First-principles data

| formula | symmetry | method | remark | mean electron effective mass [electron masses] |
|---|---|---|---|---|
| monoclinic Ag1 Cd1 Cs1 O2 | C2/m, No. 12 | N12 | doubtful: the gap is so narrow that the bands may be inverted | 0.29 |